First-principles data

Q: What does HSEsol give for C4H10Br2CuN10 in P-1 (P = 8 GPa)?
A: The direction-averaged hole mass mh (harmonic mean) is 1.981 m₀ and the largest local spin magnetic moment μ_spin is 0.657 μB.

Q: What does ωB97X give for Ag3BrSe3Te in R3m?
A: The calculated min. direct gap is 6.211 eV.

Q: What does r2SCAN give for LuCr2AlO6 in R3 (on the lattice of ScCr2AlO6)?
A: The bulk modulus B0 is 252 GPa.

Task: estimate the LDA result for RbCuCrTe2 (rubidium copper chromium telluride) in I-4m2.
Answer: density of states within about 0.2 eV of the Fermi energy 0.438 states/eV per atom, electron spin polarization in an energy window around EF 100 % and largest local spin magnetic moment μ_spin 3.650 μB